Calculated properties

Within r²SCAN, NaAg₂Cl₃ (#139) is found to have an electron effective mass m* of 0.33 mₑ.

Cs₂Rb₂KNa₃S₄ (#42) was studied in LDA, where its electron effective mass m* equals 0.27 mₑ.

Within GGA-PBEsol, Ag2AlGaO4 (P-3m1) (1 + 1 superlattice) is found to have an electron effective mass m* of 0.40 mₑ.

Within SG4, Rb₂I₂BrCl₃ (#160) is found to have an electron effective mass m* of 0.97 mₑ.

Rb2SrMgSb2 (P-4m2) was studied in GGA-PBEsol, where its electron effective mass m* equals 0.15 mₑ.

Within LMBJ, Al₃AsSb₂ (#44) is found to have an electron effective mass m* of 0.30 mₑ.

Pb₅SSeTe₃ (#160) was studied in r²SCAN (remark: doubtful), where its electron effective mass m* equals 0.15 mₑ.

Within HSE, InGa₂BAs₂P₂ (#8) is found to have an electron effective mass m* of 0.15 mₑ.

PbZn₂Te₃ (#44) was studied in GGA-PBEsol, where its electron effective mass m* equals 0.47 mₑ.

Within GGA-PBEsol, In₃AlP₃Sb (#160) is found to have an electron effective mass m* of 0.07 mₑ.

Within r²SCAN+rVV10, B₄NP₂As (#6) (remark: doubtful) is found to have an electron effective mass m* of 0.50 mₑ.

Within MS1, Y₂C₃N₆ (#12) is found to have an electron effective mass m* of 0.83 mₑ.

Within GGA-PBEsol, K₃RbTl₄S₄ (#156) is found to have an electron effective mass m* of 0.29 mₑ.

BaZn₂MgSi₂O₈ (#147) was studied in mTASK, where its electron effective mass m* equals 0.42 mₑ.

Within HSE03, LiNbOsSi (#216) is found to have an electron effective mass m* of 0.31 mₑ.

Within HLE17, Mg₂CuGaSe₄ (#121) is found to have an electron effective mass m* of 0.22 mₑ.

Within TASK, LiZrRuP (#216) (remark: doubtful) is found to have an electron effective mass m* of 0.42 mₑ.

LaLuV₂O₈ (#119) was studied in GGA-PBEsol, where its electron effective mass m* equals 1.15 mₑ.

Ba₂LaFeO₆ (#225) was studied in GGA-PBEsol (remark: not the ground state), where its electron effective mass m* equals 0.94 mₑ.

Within PBEsol+D3(BJ), ZnHgS₂ (#31) is found to have an electron effective mass m* of 0.16 mₑ.

Within r²SCAN, Ba₂CuAgO₃ (#8) is found to have an electron effective mass m* of 0.84 mₑ.

Ge₂Bi₂STe₄ (#160) was studied in LDA, where its electron effective mass m* equals 0.19 mₑ.

BaSr4N2Te2 (C2/m) was studied in MS-B86bl (remark: doubtful), where its electron effective mass m* equals 0.24 mₑ.

CaZnGeSe₄ (#82) was studied in r²SCAN, where its electron effective mass m* equals 2.51 mₑ.

Within GGA-PBEsol, RbScMnCl₆ (#149) (remark: doubtful) is found to have an electron effective mass m* of 4.74 mₑ.

Within vdW-DF-cx, CsNaSe (#187) is found to have an electron effective mass m* of 0.25 mₑ.

Ba₄S₃O (#12) was studied in r²SCAN+rVV10, where its electron effective mass m* equals 0.58 mₑ.

Within r²SCAN, Ti₃Pt₃Ge₂Pb (#119) (remark: doubtful) is found to have an electron effective mass m* of 2.91 mₑ.

Within GGA-PBEsol, LaBiGa2O6 (R3) is found to have an electron effective mass m* of 0.46 mₑ.

Within HLE17, TiAs₂O₆F₂ (#164) (remark: doubtful) is found to have an electron effective mass m* of 1.23 mₑ.

Within HSE, Zn₂Ge₂P₃As (#5) (remark: doubtful) is found to have an electron effective mass m* of 0.35 mₑ.

Within r²SCAN, In2Al2GaSb4As (Imm2) is found to have an electron effective mass m* of 0.05 mₑ.